1. KO3Cl [Pnma], +4.5% shear strain between [001] and [100]: r2SCAN mean distance to the nearest neighbour 1.749 Å, shortest distance from Cl to its first shell of neighbours 1.488 Å, longest distance from Cl to its first shell of neighbours 1.490 Å
2. NbWS2Se2, nanosheet: PBEsol lattice constant a 3.296 Å, lattice constant b 5.720 Å, mean distance to the nearest neighbour 2.451 Å, height between the outermost atoms 3.245 Å, shortest distance from S to its first shell of neighbours 2.395 Å, longest distance from S to its first shell of neighbours 2.461 Å
3. cubic BaCaTi2O6 [Fm-3m], ε_biax = -0.75% in the (111) plane: SevenNet-0 (machine-learned potential) energy relative to the unstrained cell 1.483 meV/atom, mean in-plane stress, positive in tension -2.561 GPa
4. hexagonal molybdenum phosphide [P63/mmc]: PBEsol lattice constant a 3.194 Å, lattice constant c 6.399 Å, density 7.455 g/cm³, mean distance to the nearest neighbour 2.441 Å, shortest distance from Mo to its first shell of neighbours 2.441 Å, longest distance from Mo to its first shell of neighbours 2.441 Å; vs experiment: MoP (hexagonal, P-6m2): density = 7.34 g/cm³ (298 K)
5. orthorhombic Mg2Cd2SSeTe2 [Pmm2], ε_biax = -1% in the (001) plane: r2SCAN lattice constant a 4.352 Å, lattice constant b 8.750 Å, lattice constant c 6.224 Å, density 4.482 g/cm³, mean distance to the nearest neighbour 2.606 Å, shortest distance from Mg to its first shell of neighbours 2.495 Å
6. ferroelectric lithium tantalate, -0.75% [11-20] uniaxial strain: r2SCAN electron effective mass 1.10 electron masses
7. trigonal InAlSb2 [P3m1]: PET-OMat-S (machine-learned potential) formation energy -0.1 eV per atom
8. orthorhombic NiCuGe2 [Pnnm]: PET-OMat-S (machine-learned potential) (remark: without LO-TO splitting) highest zone-center phonon 299 cm⁻¹
9. cubic PbSrFeBiO6 [F-43m], at a pressure of 6 GPa: PBEsol (remark: not the ground state) lattice constant a 8.014 Å, density 8.460 g/cm³, mean distance to the nearest neighbour 2.075 Å, shortest distance from Sr to its first shell of neighbours 2.838 Å, longest distance from Sr to its first shell of neighbours 2.838 Å, change in volume -4.114 %
10. InGaO3 [R-3], +2.4% biaxial strain in the (0001) plane, other dimensions held: PBEsol hole mass (harmonic mean over directions) 2.453 m_e, energy relative to the unstrained cell 17.48 meV/atom, mean in-plane stress, positive in tension 10.30 GPa
11. orthorhombic SnC2O6 [C222]: PBE volume 11 Å³ per atom
12. trigonal Ba2SrSn3O9 [P-3m1]: SevenNet-l3i5 (machine-learned potential) formation energy -2.2 eV per atom
13. Mo3S4Se2, nanosheet, strained -0.5% along both in-plane axes: SevenNet-0 (machine-learned potential) (remark: without LO-TO splitting) highest zone-center phonon 422 cm⁻¹
14. tetragonal RuWO5 [I4mm], cell parameters taken from SnWO5: HSE06 largest spin moment on one atom 2.081 μB
15. orthorhombic AgCuIn [Imma]: MACE-MPA-0 (machine-learned potential) formation energy 0.0 eV per atom
16. orthorhombic CsCuCl2 [Cmcm]: LDA electron effective mass 0.33 electron masses